Computed values

TlSbO4 in P21/c; an optimally tuned hybrid with spin-orbit coupling; theoretical band-gap energy: 1.65 eV
Zn8In2O11 in #71; HSE06 hybrid DFT; theoretical band-gap energy: 2.21 eV
GaHfSe3 in #194; HSE06 hybrid DFT; theoretical band-gap energy: 0.90 eV
Sr4Y6Si6O25 in P-6; HSE06 hybrid DFT; theoretical band-gap energy: 5.09 eV
LiLa2CuO2Se2 in #115; r2SCAN meta-GGA; theoretical band-gap energy: 2.28 eV
RbMgAs in #129, start: r²SCAN; GW (G0W0@r²SCAN); theoretical band-gap energy: 2.68 eV
Sr3BeIn8I32 in #8; HSE06 hybrid DFT; theoretical band-gap energy: 2.16 eV
VO(AsO4) in #85; HSE06 hybrid DFT; theoretical band-gap energy: 3.81 eV